crystal & symmetry & method & result \\
\hline
KCd$_{4}$As$_{3}$ & R$\bar{3}$m & DFT (r2SCAN) & ΔH$_{f}$ -0.4 eV per atom \\
Sc$_{2}$Te(101) & Pnma & r2SCAN+rVV10 & E$_{surf}$ 1.2 J m⁻² \\